Simulation summary

When Li2InGaSe4 (Pm) is calculated with MACE-MPA-0+D3(BJ) (machine-learned potential), the energy of mixing from LiInSe2 and LiGaSe2 in the R3m structure is 0.727 meV/atom.